Simulation summary

Task: estimate the HSE06 result for Rh2PdAuNi4Ge4 (I4mm, No. 107).
Answer: formation energy -0.47 eV per atom

Q: What does PBEsol+SOC give for AlSbAs2 (Cm) (remark: doubtful: it includes the strain energy of another functional's geometry)?
A: The formation energy is -0.09 eV per atom.